First-principles data

With rVV10, we obtain for LiAg3 (Pm-3m, cubic) a formation energy of -0.14 eV/atom.
With PET-OMAD-S (machine-learned potential), we obtain for RbZnGaBr6 (P312, trigonal) a formation energy of -1.12 eV/atom.
With MS-B86bl, we obtain for Co4PtNi (P6/mmm) (remark: doubtful: it includes the strain energy of another functional's geometry) a formation energy of -0.07 eV/atom.
With r2SCAN meta-GGA, we obtain for TaW2Ru (Pm, monoclinic) a formation energy of 0.00 eV/atom.
With PET-OMat-S (machine-learned potential), we obtain for Mg6TlGaN (F-43m) a formation energy of -0.25 eV/atom.
With DFT-LDA, we obtain for Sc2In2YN5 (R3m, rhombohedral) (remark: doubtful: it includes the strain energy of another functional's geometry) a formation energy of -1.32 eV/atom.
With PET-OMAD-S (machine-learned potential), we obtain for TiAuIn (F-43m) a formation energy of -0.30 eV/atom.
With r2SCAN meta-GGA, we obtain for half-Heusler TiPtSn (F-43m) a formation energy of -0.94 eV/atom.
Calculations on kesterite-type Cu2ZnGeTe4 with r2SCAN+SOC yield a formation energy of -0.23 eV/atom.
Calculations on Ra2LaBiO6 (C2/m, monoclinic) with DFT-LDA yield a formation energy of -2.71 eV/atom.
With TM, we obtain for Sc2Hf2BiSb (I4mm, tetragonal) a formation energy of -0.59 eV/atom.
With HSE06 hybrid DFT, we obtain for TiCuAg (P63/mmc, hexagonal) a formation energy of 0.09 eV/atom.
Calculations on BaSr3Hg4In4 (Pm, monoclinic) with BEEF-vdW yield a formation energy of -0.40 eV/atom.
With PET-OMat-S (machine-learned potential), we obtain for L12 AuPd3 a formation energy of -0.07 eV/atom.
With r2SCAN meta-GGA, we obtain for BeCu2GeSe4 (I-42m, tetragonal) a formation energy of -0.43 eV/atom.
Calculations on YCsO2 (P63/mmc) with DFT (PBEsol) yield a formation energy of -2.54 eV/atom.
Calculations on CuInSb (P3m1, trigonal) with DFT (PBEsol) yield a formation energy of 0.10 eV/atom.
Calculations on BaCaLa2Rh (P4/mmm, tetragonal) with r2SCAN meta-GGA yield a formation energy of -0.31 eV/atom.
Calculations on Mg2ZnBN3 (P63/mmc, hexagonal) with DFT-LDA yield a formation energy of -0.88 eV/atom.
With DFT (PBEsol), we obtain for Cs2ZnSnTe4 (I-42m, tetragonal) a formation energy of -0.63 eV/atom.
Calculations on HfZrMo2Si2 (Cm, monoclinic) with r2SCAN+SOC yield a formation energy of -0.55 eV/atom.
Calculations on WCo2 (Cmcm) with MS-B86bl yield a formation energy of 0.06 eV/atom.
With r2SCAN+SOC, we obtain for ordered Ta0.5Nb2.5Ru (I4/mmm, tetragonal) a formation energy of -0.23 eV/atom.
With GAM, we obtain for Ca2AlTaO6 (Fm-3m, cubic) a formation energy of -2.54 eV/atom.
With DFT (PBEsol), we obtain for Ba4PIBr4 (Cm, monoclinic) a formation energy of -2.01 eV/atom.
Calculations on Zr2Ti2CoIrSi4 (C222, orthorhombic) with BEEF-vdW yield a formation energy of -0.67 eV/atom.
With DFT-LDA, we obtain for MgY3O (Pm-3m) a formation energy of -1.42 eV/atom.
With MACE-MPA-0 (machine-learned potential), we obtain for Y3NiIn2Al3 (P-62m) a formation energy of -0.52 eV/atom.
Calculations on BaAuGa3 (I4mm) with PET-OMat-S (machine-learned potential) yield a formation energy of -0.53 eV/atom.
With r2SCAN meta-GGA, we obtain for CaSn2Pb2S5 (Imm2, orthorhombic) a formation energy of -0.92 eV/atom.
With PET-OMAD-S (machine-learned potential), we obtain for Sc2TaNbSe8 (C2, monoclinic) a formation energy of -0.99 eV/atom.
With DFT-LDA, we obtain for ordered Ga0.5Al0.5Sb (R3m, rhombohedral) a formation energy of -0.15 eV/atom.